compound & space group & system & theory & remark & result \\
\hline
Sc4Ge2O & I4/mmm & (100) surface, 4.1 Å film & r2SCAN & - & DOS within ~0.2 eV of E$_F$ 1.435 states/eV per atom \\
MnNi$_3$Zn$_2$(10$\bar{1}$0) surface & No. 164 & 10.4 Å film & PBEsol & - & DOS within ~0.2 eV of E$_F$ 0.526 states/eV per atom; spin polarisation near the Fermi level -6.14 %; maximum local spin moment 3.767 μB \\
Pd$_2$Sc$_3$(110) surface & No. 123 & 9.2 Å film & N12 & - & DOS within ~0.2 eV of E$_F$ 1.053 states/eV per atom \\
SrMgPt2Zn & I-4m2 & (100) surface, 8.3 Å film & r²SCAN+SOC & - & DOS within ~0.2 eV of E$_F$ 0.488 states/eV per atom \\
Y2PdSe & R-3m & - & r2SCAN & - & DOS within ~0.2 eV of E$_F$ 0.685 states/eV per atom; mean Fermi speed 3.528 10⁵ m/s \\
BaPtZn3 & Cmc21 & (010) surface, 6.0 Å film & r²SCAN+SOC & - & DOS within ~0.2 eV of E$_F$ 0.546 states/eV per atom \\
CoFe$_4$Si & No. 123 & - & HSE06 & - & DOS within ~0.2 eV of E$_F$ 0.231 states/eV per atom; spin polarisation near the Fermi level -3.53 %; maximum local spin moment 3.182 μB \\
La3ZnAl3Si2 & P-62m & (10-10) surface, 18.7 Å film & r²SCAN+SOC & - & DOS within ~0.2 eV of E$_F$ 0.344 states/eV per atom \\
Ga$_2$Ni$_5$Si(100) surface & No. 139 & 5.4 Å film & PBEsol & - & DOS within ~0.2 eV of E$_F$ 0.833 states/eV per atom \\
Au$_2$In$_2$Sn(010) surface & No. 11 & 7.1 Å film & BEEF-vdW & - & DOS within ~0.2 eV of E$_F$ 0.539 states/eV per atom \\
ordered GaAs$_{0.5}$Sb$_{0.5}$ & No. 4 & - & WC & - & DOS within ~0.2 eV of E$_F$ 0.393 states/eV per atom \\
CaScCu2Ga2 & P-3m1 & (11-20) surface, 4.3 Å film & r2SCAN & - & DOS within ~0.2 eV of E$_F$ 0.509 states/eV per atom \\
Ga$_2$IrZr(110) surface & No. 63 & 7.7 Å film & r²SCAN+rVV10 & - & DOS within ~0.2 eV of E$_F$ 0.466 states/eV per atom \\
Zr$_{2}$MoRh & #225 & (1 1 0) surface plane, thickness t = 4.6 Å & PBEsol & doubtful: the average over energy may be far from the value at the Fermi level itself, and can even change the other way & DOS within ~0.2 eV of E$_F$ 1.028 states/eV per atom \\
BaSi2 & P6/mmm & (10-11) surface, 17.3 Å film & r2SCAN & - & DOS within ~0.2 eV of E$_F$ 0.338 states/eV per atom \\
AsSc$_5$Se$_4$(100) surface & No. 71 & 5.7 Å film & PBEsol & - & DOS within ~0.2 eV of E$_F$ 0.469 states/eV per atom \\
Ta2W2C3Si & C2/m & (010) surface, 6.1 Å film & r2SCAN & - & DOS within ~0.2 eV of E$_F$ 0.428 states/eV per atom \\
RuTaV$_2$(110) surface & No. 216 & 8.6 Å film & r²SCAN+SOC & - & DOS within ~0.2 eV of E$_F$ 1.012 states/eV per atom \\
AlB2-type BaGa$_2$ & - & - & HSE06 & - & DOS within ~0.2 eV of E$_F$ 0.462 states/eV per atom; mean Fermi speed 4.088 10⁵ m/s \\
Au$_2$In$_3$PtY$_3$(10$\bar{1}$0) surface & No. 189 & 6.6 Å film & vdW-DF3-opt1 & doubtful & DOS within ~0.2 eV of E$_F$ 1.119 states/eV per atom \\
Co$_2$Hf$_2$In & No. 127 & - & r²SCAN+rVV10 & - & DOS within ~0.2 eV of E$_F$ 0.793 states/eV per atom \\
Ca$_2$Cu$_3$O$_5$(100) surface & No. 65 & 5.8 Å film & HISS & - & DOS within ~0.2 eV of E$_F$ 0.181 states/eV per atom \\
Sc4Pd2AuIn & R-3m & - & PBEsol & - & DOS within ~0.2 eV of E$_F$ 0.754 states/eV per atom; arithmetic mean of the Voigt and Reuss shear moduli 33.23 GPa; E$_{Hill}$ 90.39 GPa; elastic tensor component C$_{11}$ 158.9 GPa; elastic tensor component C$_{12}$ 91.48 GPa; elastic tensor component C$_{13}$ 75.86 GPa \\
AuP$_4$Sn$_5$ & No. 139 & - & rev-vdW-DF2 & - & DOS within ~0.2 eV of E$_F$ 0.393 states/eV per atom \\